Relaxed structures from a DFT study of these cases:
- bis(cyclopentadienyl)cobalt adsorbed on a full inhibitor layer of bis(dimethylamino)dimethylsilane (bound by SiMe2(NMe2)2 → SiC6H17N2* + ½ H2; 1.9 per nm²) on bare Ru(0001)
- the reaction CoCp2 → Co(C5H5)* + C5H5* (CoCp2 = bis(cyclopentadienyl)cobalt) at a full inhibitor layer of bis(dimethylamino)dimethylsilane (bound by SiMe2(NMe2)2 → SiC6H17N2* + ½ H2; 1.9 per nm²) on bare Ru(0001)
- the reaction CoCp2 → C10H9Co* + H* (by C-H scission; CoCp2 = bis(cyclopentadienyl)cobalt) at a full inhibitor layer of bis(dimethylamino)dimethylsilane (bound by SiMe2(NMe2)2 → SiC6H17N2* + ½ H2; 1.9 per nm²) on bare Ru(0001)
- the reaction [C6H17N2Si]* + CoCp2 → C5H5* + [C6H17N2Si]Co(C5H5)* (CoCp2 = bis(cyclopentadienyl)cobalt) at a full inhibitor layer of bis(dimethylamino)dimethylsilane (bound by SiMe2(NMe2)2 → SiC6H17N2* + ½ H2; 1.9 per nm²) on bare Ru(0001)
- bis(cyclopentadienyl)cobalt adsorbed on a full inhibitor layer of bis(dimethylamino)dimethylsilane (bound by SiMe2(NMe2)2 → SiC6H17N2* + ½ H2; 1.9 per nm²), less one molecule per cell, on bare Ru(0001)
- the reaction CoCp2 → C10H9Co* + H* (by C-H scission; CoCp2 = bis(cyclopentadienyl)cobalt) at a full inhibitor layer of bis(dimethylamino)dimethylsilane (bound by SiMe2(NMe2)2 → SiC6H17N2* + ½ H2; 1.9 per nm²), less one molecule per cell, on bare Ru(0001)

They can include metastable forms and reference structures, such as a clean host or a free molecule. Learned potentials proposed many of the starting structures, and made any amorphous part.

A slab (C18H51N6Ru100Si3), relaxed in r2SCAN+rVV10 with the first 50 atoms held:
178
Lattice="13.485 0 0 -6.7425 11.6784 0 0 0 25" pbc="T T F"
Ru 0 1.557 6
Ru 2.697 1.557 6
Ru 5.394 1.557 6
Ru 8.091 1.557 6
Ru 10.788 1.557 6
Ru -1.349 3.893 6
Ru 1.348 3.893 6
Ru 4.045 3.893 6
Ru 6.742 3.893 6
Ru 9.439 3.893 6
Ru -2.697 6.229 6
Ru 0 6.229 6
Ru 2.697 6.229 6
Ru 5.394 6.229 6
Ru 8.091 6.229 6
Ru -4.046 8.564 6
Ru -1.349 8.564 6
Ru 1.348 8.564 6
Ru 4.045 8.564 6
Ru 6.742 8.564 6
Ru -5.394 10.9 6
Ru -2.697 10.9 6
Ru 0 10.9 6
Ru 2.697 10.9 6
Ru 5.394 10.9 6
Ru 1.348 0.779 8.126
Ru 4.045 0.779 8.126
Ru 6.742 0.779 8.126
Ru 9.439 0.779 8.126
Ru 12.136 0.779 8.126
Ru 0 3.114 8.126
Ru 2.697 3.114 8.126
Ru 5.394 3.114 8.126
Ru 8.091 3.114 8.126
Ru 10.788 3.114 8.126
Ru -1.349 5.45 8.126
Ru 1.348 5.45 8.126
Ru 4.045 5.45 8.126
Ru 6.742 5.45 8.126
Ru 9.439 5.45 8.126
Ru -2.697 7.786 8.126
Ru 0 7.786 8.126
Ru 2.697 7.786 8.126
Ru 5.394 7.786 8.126
Ru 8.091 7.786 8.126
Ru -4.046 10.121 8.126
Ru -1.349 10.121 8.126
Ru 1.348 10.121 8.126
Ru 4.045 10.121 8.126
Ru 6.742 10.121 8.126
Ru 2.688 1.559 10.243
Ru 8.088 1.559 10.238
Ru 10.8 1.559 10.248
Ru -2.693 6.231 10.248
Ru 2.701 6.225 10.249
Ru 5.398 6.22 10.247
Ru -4.026 8.558 10.236
Ru -1.35 8.562 10.242
Ru 1.351 8.564 10.245
Ru -5.397 10.91 10.244
Ru -0.001 10.901 10.248
Ru 2.696 10.898 10.239
Ru 5.396 10.903 10.248
Ru -0.01 1.561 10.277
Ru 5.394 1.561 10.25
Ru -1.34 3.883 10.258
Ru 1.343 3.888 10.255
Ru 4.058 3.894 10.257
Ru 6.732 3.902 10.278
Ru 9.444 3.893 10.253
Ru -0.007 6.228 10.253
Ru 8.089 6.233 10.279
Ru 4.043 8.565 10.253
Ru 6.753 8.568 10.259
Ru -2.693 10.903 10.254
Ru 6.754 0.74 12.282
Ru 1.379 0.767 12.288
Ru 4.034 0.768 12.286
Ru 9.399 0.759 12.261
Ru 2.691 3.081 12.268
Ru 8.104 3.123 12.275
Ru 10.75 3.132 12.337
Ru 4.001 5.449 12.33
Ru 9.439 5.45 12.288
Ru -1.361 5.497 12.287
Ru 1.334 5.482 12.275
Ru 0.003 7.782 12.293
Ru 2.672 7.807 12.287
Ru 5.379 7.816 12.285
Ru 8.129 7.82 12.304
Ru -4.037 10.135 12.325
Ru -1.304 10.138 12.289
Ru 1.35 10.119 12.295
Ru 4.031 10.083 12.28
Ru 6.726 10.118 12.281
Ru 12.108 0.738 12.381
Ru 0.02 3.116 12.403
Ru 5.398 3.074 12.373
Ru 6.743 5.483 12.39
Ru -2.677 7.809 12.401
C -3.614 8.716 14.117
H -3.821 9.862 14.176
H -4.588 8.247 14.412
C 10.455 3.208 14.463
C 3.663 5.316 14.454
H 5.193 7.4 14.463
H 9.743 0.55 14.644
N 11.885 0.614 14.65
H 7.614 2.914 14.61
N 5.505 2.974 14.644
N -0.086 3.155 14.736
H 2.836 4.635 14.673
H -1.048 5.048 14.705
N 6.55 5.754 14.689
H 6.9 7.84 14.737
H 3.804 10.651 14.694
H 4.567 1.091 14.75
H 6.829 1.346 14.788
H 9.538 2.71 14.795
H 10.409 4.235 14.837
H 0.435 0.087 14.915
H 1.467 1.717 14.877
H 3.475 2.463 14.891
H 0.708 5.106 14.857
H 3.382 6.283 14.887
H 0.891 8.431 14.883
H 6.049 10.416 14.871
H 8.58 6.208 14.96
C 6.113 7.134 15.01
C 10.599 0.006 15.064
C 6.781 2.399 15.092
H 0.23 10.759 15.097
C 4.45 2.093 15.184
Si 11.871 2.331 15.18
C -0.187 4.563 15.176
Si 5.205 4.669 15.17
C 6.192 11.442 15.238
H 8.181 4.54 15.327
H -0.252 7.163 15.306
C 1.083 2.576 15.428
C 7.823 5.56 15.408
H 1.866 3.329 15.469
C 0.13 8.133 15.622
H -2.586 6.144 15.65
Si -2.592 8.649 15.709
N -0.933 9.11 15.687
H -5.13 10.035 15.771
C -0.426 10.442 15.923
H -1.248 11.152 16.004
H 5.901 7.251 16.084
H 6.896 2.456 16.185
H 3.764 11.663 16.159
H 4.515 2.012 16.279
H -0.277 4.646 16.269
H 6.136 11.434 16.336
C -2.678 6.913 16.418
H 0.852 2.29 16.462
H 7.715 5.818 16.47
H 0.636 8.014 16.596
N -3.321 9.792 16.798
C -4.709 10.183 16.764
H -3.641 6.774 16.915
H 0.161 10.482 16.856
H -4.821 11.247 17.017
C 11.781 2.297 17.067
C 5.208 4.626 17.056
H -1.895 6.755 17.163
H 10.784 1.963 17.365
H 4.329 4.085 17.416
H -1.588 3.307 17.467
H 6.09 4.158 17.5
H 5.136 5.638 17.461
H -5.326 9.616 17.483
H 12.505 1.654 17.574
H -1.717 9.62 18.139
C -2.752 9.965 18.119
H -2.761 11.023 18.415
H -3.312 9.406 18.886

A slab (C22CoH44N4Ru100Si2, net moment 1.6 μB), relaxed in r2SCAN+rVV10 with the first 50 atoms held:
173
Lattice="13.485 0 0 -6.7425 11.6784 0 0 0 25" pbc="T T F"
Ru 0 1.557 6
Ru 2.697 1.557 6
Ru 5.394 1.557 6
Ru 8.091 1.557 6
Ru 10.788 1.557 6
Ru -1.349 3.893 6
Ru 1.348 3.893 6
Ru 4.045 3.893 6
Ru 6.742 3.893 6
Ru 9.439 3.893 6
Ru -2.697 6.229 6
Ru 0 6.229 6
Ru 2.697 6.229 6
Ru 5.394 6.229 6
Ru 8.091 6.229 6
Ru -4.046 8.564 6
Ru -1.349 8.564 6
Ru 1.348 8.564 6
Ru 4.045 8.564 6
Ru 6.742 8.564 6
Ru -5.394 10.9 6
Ru -2.697 10.9 6
Ru 0 10.9 6
Ru 2.697 10.9 6
Ru 5.394 10.9 6
Ru 1.348 0.779 8.126
Ru 4.045 0.779 8.126
Ru 6.742 0.779 8.126
Ru 9.439 0.779 8.126
Ru 12.136 0.779 8.126
Ru 0 3.114 8.126
Ru 2.697 3.114 8.126
Ru 5.394 3.114 8.126
Ru 8.091 3.114 8.126
Ru 10.788 3.114 8.126
Ru -1.349 5.45 8.126
Ru 1.348 5.45 8.126
Ru 4.045 5.45 8.126
Ru 6.742 5.45 8.126
Ru 9.439 5.45 8.126
Ru -2.697 7.786 8.126
Ru 0 7.786 8.126
Ru 2.697 7.786 8.126
Ru 5.394 7.786 8.126
Ru 8.091 7.786 8.126
Ru -4.046 10.121 8.126
Ru -1.349 10.121 8.126
Ru 1.348 10.121 8.126
Ru 4.045 10.121 8.126
Ru 6.742 10.121 8.126
Ru 8.089 1.556 10.231
Ru 9.446 3.892 10.243
Ru -4.04 8.566 10.25
Ru -1.349 8.568 10.239
Ru 1.343 8.566 10.249
Ru 6.745 8.566 10.245
Ru -5.392 10.901 10.241
Ru -0.001 10.9 10.249
Ru 2.696 10.897 10.247
Ru -0.005 1.56 10.27
Ru 2.694 1.557 10.252
Ru 5.396 1.559 10.25
Ru 10.804 1.562 10.255
Ru -1.344 3.881 10.256
Ru 1.347 3.888 10.263
Ru 4.057 3.89 10.259
Ru 6.731 3.904 10.275
Ru -2.695 6.228 10.251
Ru 0.001 6.23 10.255
Ru 2.701 6.223 10.259
Ru 5.401 6.218 10.252
Ru 8.087 6.225 10.256
Ru 4.042 8.565 10.257
Ru -2.702 10.908 10.252
Ru 5.396 10.902 10.25
Ru 1.392 0.767 12.287
Ru 4.03 0.756 12.29
Ru 6.759 0.793 12.273
Ru 9.41 0.779 12.26
Ru 2.682 3.095 12.28
Ru 8.101 3.109 12.265
Ru 10.737 3.111 12.347
Ru -1.375 5.464 12.286
Ru 1.357 5.451 12.272
Ru 9.452 5.472 12.284
Ru -2.737 7.775 12.287
Ru -0.015 7.765 12.339
Ru 2.713 7.782 12.294
Ru 5.386 7.82 12.275
Ru 8.133 7.819 12.283
Ru -4.052 10.126 12.301
Ru -1.372 10.14 12.333
Ru 1.368 10.132 12.347
Ru 4.059 10.092 12.277
Ru 6.761 10.092 12.281
Ru 12.143 0.731 12.369
Ru 0.015 3.121 12.399
Ru 5.406 3.08 12.386
Ru 4.018 5.458 12.354
Ru 6.771 5.487 12.386
C -0.171 9.421 14.19
H -1.135 10.005 14.299
C 10.407 2.97 14.474
H -1.435 5.009 14.524
C 3.851 5.541 14.503
N 12.133 0.56 14.64
H 5.631 7.549 14.575
C -0.132 8.009 14.608
C 1.104 10.027 14.616
H 4.271 10.457 14.638
N 5.469 3.028 14.674
N -0.19 3.286 14.722
H 0.308 5.323 14.708
N 6.761 5.729 14.67
H 7.391 7.743 14.725
H 10.032 0.249 14.784
H 0.755 0.269 14.753
H 4.303 1.278 14.822
H 9.539 2.362 14.752
H 7.551 2.644 14.757
H 3.383 2.777 14.772
H 3.783 6.58 14.845
H -1.028 7.428 14.785
H 6.533 10.482 14.81
H 1.228 11.086 14.796
H 6.518 1.229 14.896
H 10.249 3.963 14.902
H 2.941 5.05 14.854
H 8.839 5.966 14.875
C -0.517 4.689 15.043
H 8.27 4.314 15.121
C 6.534 7.141 15.05
C 4.223 11.457 15.099
H 1.428 2.005 15.193
C 4.278 2.317 15.178
C 6.624 2.28 15.195
Si 11.91 2.254 15.185
H 1.782 3.728 15.214
Si 5.341 4.756 15.186
C 6.576 11.525 15.155
C 8.036 5.353 15.308
C 1.128 7.794 15.291
C 1.874 8.998 15.285
C 1.038 2.978 15.472
H 1.485 6.848 15.669
H 2.88 9.108 15.659
H -0.663 4.842 16.124
H 6.432 7.247 16.141
H 4.228 11.336 16.192
H 4.24 2.315 16.277
H 6.681 2.33 16.292
H 6.602 11.529 16.254
H 8.002 5.531 16.392
Co 0.21 9.204 16.435
H 0.87 3.022 16.557
C 11.872 2.196 17.071
C 5.384 4.731 17.073
H -1.247 11.569 17.113
H -2.551 9.223 17.165
H 10.926 1.758 17.398
H -0.806 1.626 17.537
H -1.58 3.208 17.485
H 6.239 4.209 17.509
H 4.477 4.263 17.463
H 5.393 5.753 17.459
C -0.87 10.647 17.532
C -1.564 9.404 17.564
C 0.41 10.455 18.127
C -0.716 8.44 18.174
H -0.952 7.401 18.343
H 1.173 11.208 18.253
C 0.507 9.089 18.517
H 1.361 8.623 18.985

A slab (C22CoH44N4Ru100Si2, net moment 1.8 μB), relaxed in r2SCAN+rVV10 with the first 50 atoms held:
173
Lattice="13.485 0 0 -6.7425 11.6784 0 0 0 25" pbc="T T F"
Ru 0 1.557 6
Ru 2.697 1.557 6
Ru 5.394 1.557 6
Ru 8.091 1.557 6
Ru 10.788 1.557 6
Ru -1.349 3.893 6
Ru 1.348 3.893 6
Ru 4.045 3.893 6
Ru 6.742 3.893 6
Ru 9.439 3.893 6
Ru -2.697 6.229 6
Ru 0 6.229 6
Ru 2.697 6.229 6
Ru 5.394 6.229 6
Ru 8.091 6.229 6
Ru -4.046 8.564 6
Ru -1.349 8.564 6
Ru 1.348 8.564 6
Ru 4.045 8.564 6
Ru 6.742 8.564 6
Ru -5.394 10.9 6
Ru -2.697 10.9 6
Ru 0 10.9 6
Ru 2.697 10.9 6
Ru 5.394 10.9 6
Ru 1.348 0.779 8.126
Ru 4.045 0.779 8.126
Ru 6.742 0.779 8.126
Ru 9.439 0.779 8.126
Ru 12.136 0.779 8.126
Ru 0 3.114 8.126
Ru 2.697 3.114 8.126
Ru 5.394 3.114 8.126
Ru 8.091 3.114 8.126
Ru 10.788 3.114 8.126
Ru -1.349 5.45 8.126
Ru 1.348 5.45 8.126
Ru 4.045 5.45 8.126
Ru 6.742 5.45 8.126
Ru 9.439 5.45 8.126
Ru -2.697 7.786 8.126
Ru 0 7.786 8.126
Ru 2.697 7.786 8.126
Ru 5.394 7.786 8.126
Ru 8.091 7.786 8.126
Ru -4.046 10.121 8.126
Ru -1.349 10.121 8.126
Ru 1.348 10.121 8.126
Ru 4.045 10.121 8.126
Ru 6.742 10.121 8.126
Ru 8.084 1.555 10.239
Ru -1.341 3.887 10.242
Ru 9.444 3.896 10.237
Ru 5.402 6.215 10.25
Ru -1.348 8.569 10.228
Ru 6.749 8.563 10.239
Ru -5.394 10.902 10.236
Ru -2.695 10.903 10.244
Ru 0.003 10.9 10.243
Ru 5.397 10.897 10.245
Ru -0.005 1.562 10.271
Ru 2.691 1.558 10.254
Ru 5.396 1.56 10.258
Ru 10.808 1.559 10.254
Ru 1.343 3.882 10.27
Ru 4.053 3.889 10.258
Ru 6.728 3.903 10.278
Ru -2.699 6.228 10.252
Ru -0.001 6.227 10.267
Ru 2.702 6.22 10.256
Ru 8.086 6.219 10.252
Ru -4.041 8.563 10.251
Ru 1.343 8.569 10.251
Ru 4.044 8.566 10.253
Ru 2.694 10.903 10.271
Ru 1.392 0.768 12.287
Ru 4.037 0.757 12.278
Ru 6.739 0.788 12.279
Ru 9.455 0.811 12.302
Ru 2.673 3.091 12.288
Ru 8.085 3.125 12.264
Ru 10.74 3.089 12.305
Ru -1.375 5.444 12.292
Ru 1.351 5.429 12.273
Ru 4.011 5.472 12.346
Ru 9.45 5.473 12.282
Ru -2.73 7.782 12.288
Ru 2.704 7.79 12.276
Ru 5.397 7.822 12.267
Ru 8.131 7.809 12.281
Ru -4.055 10.124 12.29
Ru -1.344 10.126 12.335
Ru 4.08 10.094 12.278
Ru 6.777 10.079 12.27
Ru 12.182 0.699 12.37
Ru -0.019 3.133 12.411
Ru 5.381 3.092 12.389
Ru 6.768 5.484 12.388
Ru 0.003 7.756 12.363
Ru 1.384 10.127 12.404
C 10.145 2.336 14.23
H 9.628 1.333 14.306
H -2.119 4.734 14.498
C 3.809 5.677 14.487
C 0.684 7.993 14.49
C -0.718 8.408 14.513
C 1.51 9.222 14.492
C -0.793 9.881 14.483
C 0.607 10.371 14.512
H 0.94 0.703 14.625
H -0.481 5.445 14.58
H 5.74 7.594 14.608
N 12.312 0.466 14.675
H 3.162 3.067 14.664
N 5.28 3.092 14.684
N 6.75 5.709 14.675
H 7.507 7.681 14.735
H 3.924 1.477 14.785
H 9.474 3.015 14.762
N -0.521 3.344 14.764
H 3.79 6.726 14.809
H -1.555 7.775 14.778
H 2.53 9.238 14.849
H 4.909 10.149 14.764
H 7.304 2.478 14.883
H 2.882 5.226 14.856
H 8.844 5.772 14.866
H 1.054 7.044 14.855
H -1.613 10.418 14.95
H 7.12 10.731 14.856
H 0.891 11.353 14.863
H 6.103 1.201 15.002
C -1.141 4.667 14.996
H 3.621 11.337 15.017
C 0.179 0.096 15.128
Si 11.731 2.091 15.124
C 3.99 2.519 15.123
H 8.127 4.177 15.133
C 6.619 7.129 15.071
Si 5.266 4.83 15.181
C 4.664 11.112 15.234
C 6.321 2.237 15.282
H 1.318 4.157 15.329
C 7.993 5.237 15.311
H 1.247 2.402 15.466
C 0.683 3.315 15.614
H -1.273 4.877 16.067
H 0.282 0.204 16.219
H 3.886 2.545 16.218
H 6.541 7.23 16.164
Co 0.262 9.136 16.278
H 4.799 11.023 16.32
H 6.327 2.309 16.379
H 7.98 5.426 16.393
H 0.425 3.421 16.677
C 11.493 2.112 16.992
C 5.297 4.821 17.068
H 10.638 1.488 17.263
H 11.272 3.122 17.347
H 5.299 5.847 17.443
H 6.153 4.309 17.514
H 4.392 4.353 17.462
H 12.357 1.751 17.555
H 1.945 7.47 17.938
H -0.716 7.033 17.991
C -0.23 7.997 18.005
C 1.176 8.228 17.977
C 1.389 9.635 18.01
H 2.349 10.131 17.999
C -0.883 9.26 18.053
H -1.951 9.421 18.083
C 0.118 10.276 18.059
H -0.056 11.341 18.106

A slab (C12H34N4Ru100Si2), relaxed in r2SCAN+rVV10 with the first 50 atoms held:
152
Lattice="13.485 0 0 -6.7425 11.6784 0 0 0 25" pbc="T T F"
Ru 0 1.557 6
Ru 2.697 1.557 6
Ru 5.394 1.557 6
Ru 8.091 1.557 6
Ru 10.788 1.557 6
Ru -1.349 3.893 6
Ru 1.348 3.893 6
Ru 4.045 3.893 6
Ru 6.742 3.893 6
Ru 9.439 3.893 6
Ru -2.697 6.229 6
Ru 0 6.229 6
Ru 2.697 6.229 6
Ru 5.394 6.229 6
Ru 8.091 6.229 6
Ru -4.046 8.564 6
Ru -1.349 8.564 6
Ru 1.348 8.564 6
Ru 4.045 8.564 6
Ru 6.742 8.564 6
Ru -5.394 10.9 6
Ru -2.697 10.9 6
Ru 0 10.9 6
Ru 2.697 10.9 6
Ru 5.394 10.9 6
Ru 1.348 0.779 8.126
Ru 4.045 0.779 8.126
Ru 6.742 0.779 8.126
Ru 9.439 0.779 8.126
Ru 12.136 0.779 8.126
Ru 0 3.114 8.126
Ru 2.697 3.114 8.126
Ru 5.394 3.114 8.126
Ru 8.091 3.114 8.126
Ru 10.788 3.114 8.126
Ru -1.349 5.45 8.126
Ru 1.348 5.45 8.126
Ru 4.045 5.45 8.126
Ru 6.742 5.45 8.126
Ru 9.439 5.45 8.126
Ru -2.697 7.786 8.126
Ru 0 7.786 8.126
Ru 2.697 7.786 8.126
Ru 5.394 7.786 8.126
Ru 8.091 7.786 8.126
Ru -4.046 10.121 8.126
Ru -1.349 10.121 8.126
Ru 1.348 10.121 8.126
Ru 4.045 10.121 8.126
Ru 6.742 10.121 8.126
Ru 2.69 1.556 10.249
Ru 8.086 1.557 10.238
Ru 9.446 3.893 10.249
Ru -1.348 8.568 10.24
Ru 1.346 8.564 10.25
Ru 6.746 8.569 10.247
Ru -5.395 10.905 10.241
Ru 2.693 10.899 10.245
Ru 5.394 10.904 10.247
Ru -0.01 1.56 10.273
Ru 5.394 1.56 10.251
Ru 10.802 1.559 10.252
Ru -1.342 3.884 10.253
Ru 1.343 3.887 10.258
Ru 4.056 3.89 10.259
Ru 6.73 3.9 10.277
Ru -2.697 6.229 10.257
Ru -0.002 6.231 10.253
Ru 2.702 6.223 10.256
Ru 5.4 6.22 10.251
Ru 8.089 6.227 10.257
Ru -4.043 8.566 10.251
Ru 4.041 8.567 10.253
Ru -2.694 10.903 10.253
Ru -0.004 10.899 10.253
Ru 4.033 0.75 12.294
Ru 6.757 0.739 12.288
Ru 1.389 0.769 12.288
Ru 9.401 0.753 12.267
Ru 2.681 3.092 12.275
Ru 8.1 3.116 12.271
Ru 10.739 3.111 12.339
Ru -1.361 5.482 12.295
Ru 1.344 5.483 12.278
Ru 4.015 5.463 12.341
Ru 9.45 5.477 12.287
Ru -2.694 7.796 12.305
Ru 0 7.794 12.298
Ru 2.662 7.801 12.296
Ru 5.385 7.824 12.275
Ru 8.135 7.821 12.284
Ru -4.045 10.128 12.302
Ru -1.351 10.117 12.305
Ru 1.344 10.121 12.307
Ru 4.024 10.091 12.286
Ru 6.761 10.099 12.281
Ru 12.129 0.728 12.378
Ru 0.01 3.128 12.405
Ru 5.398 3.084 12.381
Ru 6.769 5.488 12.384
C 10.394 2.983 14.461
H -1.414 5.049 14.512
C 3.817 5.533 14.483
H 5.566 7.546 14.531
N 12.094 0.553 14.643
H 9.526 2.376 14.737
H 7.566 2.719 14.684
N 5.474 3.032 14.651
N -0.2 3.295 14.71
N 6.73 5.746 14.662
H 7.327 7.772 14.698
H 4.202 10.455 14.704
H 0.714 0.24 14.757
H 9.98 0.254 14.813
H 4.362 1.246 14.824
H 3.397 2.721 14.799
H 2.913 5.024 14.824
H 0.318 5.345 14.8
H 3.72 6.566 14.838
H 6.474 10.463 14.819
H 6.593 1.263 14.855
H 10.243 3.978 14.888
H 8.802 6.022 14.894
C 6.474 7.16 15.017
C 6.664 2.319 15.144
C -0.525 4.699 15.061
C 4.175 11.469 15.129
H 1.393 1.98 15.175
C 4.314 2.284 15.18
Si 11.896 2.26 15.172
H 1.787 3.695 15.176
H 8.257 4.366 15.172
Si 5.314 4.759 15.168
C 6.53 11.507 15.158
C 8.003 5.406 15.327
C 1.028 2.966 15.45
H -0.73 4.813 16.136
H 6.353 7.281 16.104
H 6.749 2.379 16.238
H 4.193 11.381 16.224
H 4.307 2.278 16.279
H 6.556 11.513 16.257
H 7.947 5.61 16.405
H 0.876 3.021 16.536
C 11.863 2.214 17.059
C 5.348 4.73 17.054
H 10.929 1.755 17.389
H 4.432 4.272 17.436
H 5.365 5.751 17.442
H -0.801 1.666 17.526
H -1.613 3.228 17.466
H 6.194 4.197 17.493

A slab (C22CoH44N4Ru100Si2, net moment 0.9 μB), relaxed in r2SCAN+rVV10 with the first 50 atoms held:
173
Lattice="13.485 0 0 -6.7425 11.6784 0 0 0 25" pbc="T T F"
Ru 0 1.557 6
Ru 2.697 1.557 6
Ru 5.394 1.557 6
Ru 8.091 1.557 6
Ru 10.788 1.557 6
Ru -1.349 3.893 6
Ru 1.348 3.893 6
Ru 4.045 3.893 6
Ru 6.742 3.893 6
Ru 9.439 3.893 6
Ru -2.697 6.229 6
Ru 0 6.229 6
Ru 2.697 6.229 6
Ru 5.394 6.229 6
Ru 8.091 6.229 6
Ru -4.046 8.564 6
Ru -1.349 8.564 6
Ru 1.348 8.564 6
Ru 4.045 8.564 6
Ru 6.742 8.564 6
Ru -5.394 10.9 6
Ru -2.697 10.9 6
Ru 0 10.9 6
Ru 2.697 10.9 6
Ru 5.394 10.9 6
Ru 1.348 0.779 8.126
Ru 4.045 0.779 8.126
Ru 6.742 0.779 8.126
Ru 9.439 0.779 8.126
Ru 12.136 0.779 8.126
Ru 0 3.114 8.126
Ru 2.697 3.114 8.126
Ru 5.394 3.114 8.126
Ru 8.091 3.114 8.126
Ru 10.788 3.114 8.126
Ru -1.349 5.45 8.126
Ru 1.348 5.45 8.126
Ru 4.045 5.45 8.126
Ru 6.742 5.45 8.126
Ru 9.439 5.45 8.126
Ru -2.697 7.786 8.126
Ru 0 7.786 8.126
Ru 2.697 7.786 8.126
Ru 5.394 7.786 8.126
Ru 8.091 7.786 8.126
Ru -4.046 10.121 8.126
Ru -1.349 10.121 8.126
Ru 1.348 10.121 8.126
Ru 4.045 10.121 8.126
Ru 6.742 10.121 8.126
Ru 2.692 1.56 10.249
Ru 8.089 1.553 10.236
Ru 9.446 3.891 10.244
Ru -2.692 6.227 10.247
Ru -1.352 8.579 10.243
Ru 6.745 8.569 10.241
Ru -5.4 10.905 10.231
Ru -2.705 10.911 10.227
Ru 2.699 10.897 10.25
Ru -0.007 1.561 10.273
Ru 5.395 1.555 10.252
Ru 10.803 1.561 10.256
Ru -1.343 3.882 10.253
Ru 1.349 3.885 10.262
Ru 4.057 3.889 10.257
Ru 6.734 3.903 10.274
Ru 0.003 6.224 10.256
Ru 2.705 6.219 10.251
Ru 5.402 6.217 10.25
Ru 8.087 6.223 10.253
Ru -4.034 8.57 10.255
Ru 1.347 8.568 10.254
Ru 4.045 8.568 10.251
Ru -0.011 10.894 10.253
Ru 5.398 10.902 10.252
Ru 1.397 0.769 12.286
Ru 4.044 0.755 12.287
Ru 6.746 0.793 12.278
Ru 9.416 0.776 12.26
Ru 2.687 3.083 12.28
Ru 8.1 3.105 12.267
Ru 10.738 3.116 12.346
Ru -1.369 5.461 12.281
Ru 1.361 5.455 12.272
Ru 4.018 5.461 12.348
Ru 9.452 5.475 12.283
Ru -2.743 7.751 12.308
Ru 0.024 7.754 12.315
Ru 2.716 7.783 12.282
Ru 5.387 7.822 12.27
Ru 8.124 7.812 12.279
Ru -4.067 10.135 12.316
Ru 4.055 10.085 12.282
Ru 6.77 10.094 12.279
Ru 12.139 0.729 12.374
Ru 0.019 3.124 12.403
Ru 5.408 3.089 12.379
Ru 6.77 5.49 12.383
Ru -1.305 10.127 12.435
Ru 1.385 10.124 12.352
H -2.728 9.348 13.353
C -0.17 9.502 14.03
C 10.411 3.002 14.473
H -1.385 5.037 14.548
C 3.821 5.574 14.494
H -0.986 7.425 14.535
N 12.108 0.565 14.649
H 5.612 7.584 14.566
C -0.164 8.131 14.623
H 7.554 2.707 14.686
N 5.471 3.079 14.67
N -0.177 3.286 14.737
N 6.747 5.767 14.675
H 7.373 7.785 14.708
C 0.94 10.186 14.708
H 4.212 10.47 14.689
H 1.076 11.258 14.722
H 0.726 0.254 14.769
H 10.002 0.28 14.795
H 4.332 1.318 14.807
H 9.538 2.405 14.759
H 3.392 2.804 14.778
H 2.916 5.07 14.842
H 0.358 5.321 14.777
H 3.732 6.614 14.831
H 6.49 10.477 14.832
H 6.532 1.296 14.93
H 10.265 4.001 14.892
H 8.824 6.007 14.886
C 6.518 7.182 15.04
C -0.484 4.691 15.08
C 4.187 11.483 15.121
H 1.44 1.987 15.163
Si 11.906 2.267 15.183
C 4.294 2.35 15.176
C 6.647 2.358 15.178
H 8.26 4.359 15.152
Si 5.32 4.804 15.18
C 6.543 11.521 15.171
H 1.789 3.709 15.276
C 8.02 5.4 15.324
C 1.043 2.946 15.486
H -2.864 10.859 15.52
C 0.84 8.058 15.639
C 1.479 9.321 15.723
H 6.419 7.299 16.13
Co -0.517 9.485 16.127
H -0.653 4.821 16.161
H 4.193 11.392 16.217
H 4.26 2.336 16.276
H 6.755 2.459 16.269
H 1.059 7.198 16.258
H -3.082 8.322 16.316
H 6.567 11.532 16.27
H 7.978 5.592 16.405
H 2.267 9.579 16.416
C -2.336 10.429 16.361
H 0.864 2.934 16.57
C -2.451 9.065 16.784
H 5.689 0.419 17.115
C 11.837 2.209 17.071
C 5.348 4.781 17.069
C -1.373 11.07 17.184
H 10.858 1.829 17.374
H 5.344 5.806 17.449
H -1.564 3.215 17.489
H 4.443 4.306 17.453
H 6.205 4.271 17.514
H -0.887 1.59 17.553
C -1.542 8.855 17.845
C -0.843 10.086 18.068
H -1.36 7.924 18.36
H -0.065 10.244 18.799
